{"formula": "tetragonal intermetallic Mg3Pt4Sn", "sg": "No. 139", "xc": "DFT-r2SCAN", "reflectance trough wavelength [nm]": 470, "reflectance at the local minimum of the reflection spectrum [%]": 51}
{"formula": "LaIrSb", "sg": "P-62m", "xc": "DFT-r2SCAN", "reflectance trough wavelength [nm]": 630, "reflectance at the local minimum of the reflection spectrum [%]": 42}
{"formula": "trigonal SrNbTeO6", "sg": "No. 163", "xc": "DFT-r2SCAN", "reflectance trough wavelength [nm]": 480, "reflectance at the local minimum of the reflection spectrum [%]": 5}
{"formula": "Sc8C4O", "sg": "R-3m", "xc": "DFT-r2SCAN", "reflectance trough wavelength [nm]": 390, "reflectance at the local minimum of the reflection spectrum [%]": 26}
{"formula": "Ba2Ir2Si2B", "sg": "C2/m", "xc": "DFT-r2SCAN", "reflectance trough wavelength [nm]": 520, "reflectance at the local minimum of the reflection spectrum [%]": 34}
{"formula": "tetragonal intermetallic SrY2Mg3", "sg": "No. 123", "xc": "DFT-r2SCAN", "reflectance trough wavelength [nm]": 440, "reflectance at the local minimum of the reflection spectrum [%]": 50}
{"formula": "cubic intermetallic Mn9Co7", "sg": "No. 221", "xc": "DFT-r2SCAN", "reflectance trough wavelength [nm]": 650, "reflectance at the local minimum of the reflection spectrum [%]": 48}
{"formula": "tetragonal intermetallic Ni3GaAl2", "sg": "No. 123", "xc": "DFT-r2SCAN", "reflectance trough wavelength [nm]": 610, "reflectance at the local minimum of the reflection spectrum [%]": 32}
{"formula": "tetragonal radium technetium phosphide (RaTc2P2)", "sg": "No. 139", "xc": "DFT-r2SCAN", "reflectance trough wavelength [nm]": 450, "reflectance at the local minimum of the reflection spectrum [%]": 31}
{"formula": "hexagonal calcium nickel palladium boride (CaNi3PdB)", "sg": "No. 191", "xc": "DFT-r2SCAN", "reflectance trough wavelength [nm]": 720, "reflectance at the local minimum of the reflection spectrum [%]": 52}
{"formula": "tetragonal intermetallic Sc2MnIn", "sg": "No. 123", "xc": "DFT-r2SCAN", "reflectance trough wavelength [nm]": 460, "reflectance at the local minimum of the reflection spectrum [%]": 42}
{"formula": "Sr2Ag4InSn3", "sg": "P-4m2", "xc": "DFT-r2SCAN", "reflectance trough wavelength [nm]": 500, "reflectance at the local minimum of the reflection spectrum [%]": 36}
{"formula": "rhombohedral intermetallic BaNiIrZn", "sg": "No. 160", "xc": "DFT-r2SCAN", "reflectance trough wavelength [nm]": 470, "reflectance at the local minimum of the reflection spectrum [%]": 45}
{"formula": "tetragonal intermetallic LaPdBi2", "sg": "No. 129", "xc": "r2SCAN+rVV10", "reflectance trough wavelength [nm]": 650, "reflectance at the local minimum of the reflection spectrum [%]": 45}
{"formula": "CsCl-type LaAg", "sg": "No. 221", "xc": "DFT-r2SCAN", "reflectance trough wavelength [nm]": 600, "reflectance at the local minimum of the reflection spectrum [%]": 48}
{"formula": "Y3Ag2Zn7", "sg": "R-3m", "xc": "DFT-r2SCAN", "reflectance trough wavelength [nm]": 440, "reflectance at the local minimum of the reflection spectrum [%]": 33}